{"compound": "MgPt2Ge", "space_group": "Cmcm", "method": "r2SCAN", "bulk elastic modulus [GPa]": 146}